Computed values

With GGA-PBE, we obtain for Al₂GeSiO₇ (Cm, No. 8) a ΔE_f of -2.50 eV per atom.

With PBE+D3(BJ), we obtain for ReMoS2Te2 (P3m1) (-1% biaxial strain in the (0001) plane) a mean atomic volume of 19.6 Å³/atom.

Calculations on ZrTiSi2 (Cmmm) with GGA-PBEsol yield a density of electronic states g(E) within roughly 0.2 eV on either side of the Fermi level of 0.538 states/eV per atom.

With GGA-PBEsol, we obtain for IrCuAl (F-43m) (remark: doubtful) a product of resistivity and electron mean free path, averaged over directions of 14.85 10⁻¹⁶ Ω m².

Calculations on VCaGeO₅ (C2/c, No. 15) with r²SCAN yield a maximum spin magnetic moment on a single atom of 1.010 μ_B.

Calculations on ordered Ga₀.₂₅Al₀.₇₅As (Cm, No. 8) (+3% shear strain between [001] and [010]) with r²SCAN yield a calculated energy band gap of 1.38 eV. As measured, unstrained Ga0.25Al0.75As (alloy, F-43m) has a band gap of 2.0 eV (300 K, indirect, Schottky barrier photoresponse).

Calculations on HfZrTi2S8 (Pmm2) with GGA-PBEsol (remark: doubtful) yield a density of electronic states g(E) within roughly 0.4 eV on either side of the Fermi level of 0.485 states/eV per atom and a spin polarization near the Fermi level of 15.55 %.

With GGA-PBE, we obtain for NbHf₅N₆ (P3̄m1, No. 164) a mean atomic volume of 11.5 Å³/atom.

Calculations on AgCuRu (I4mm, No. 107) with r²SCAN yield a density of electronic states g(E) within roughly 0.2 eV on either side of the Fermi level of 0.848 states/eV per atom and an average band velocity magnitude at E_F of 4.095 10⁵ m/s.

With PBE+D3, we obtain for LaBi3 (Pm-3m) a mean atomic volume of 31.3 Å³/atom.

With r2SCAN+rVV10, we obtain for ZnSrF₄ (Cmc2₁, No. 36) (on the lattice of BaZnF4) an electron effective mass m* of 0.53 m0.

With GGA-PBEsol, we obtain for HfGeO4 (P-421m) a m_h* (harmonic average over directions) of 1.873 m0, an isotropic shear modulus μ (Hill approximation) of 115.7 GPa, an isotropic Young's modulus in the Voigt–Reuss–Hill (VRH) scheme of 296.0 GPa, an elastic stiffness constant C11 of 288.8 GPa, an elastic stiffness constant C12 of 181.4 GPa and an elastic stiffness constant C13 of 155.8 GPa.

With SevenNet-0 (machine-learned potential), we obtain for PbAgSc₄ (P6̄m2, No. 187) (remark: without LO-TO splitting) an ω_max(Γ) of 217 cm-1.

Calculations on ordered Mg₀.₅Hg₀.₅Se₀.₅Te₀.₅ (Pmm2, No. 25) (on the lattice of MgMnSeTe) with GGA-PBEsol yield an electron effective mass m* of 0.08 m0.

With GGA-PBEsol, we obtain for GaZn₄CdOs₂ (R3̄m, No. 166) (at 16 GPa) a density of electronic states g(E) within roughly 0.2 eV on either side of the Fermi level of 0.359 states/eV per atom.

Calculations on GaFeSr₂O₅ (Fmmm, No. 69) with PBE+U yield a ΔE_f of -2.56 eV per atom.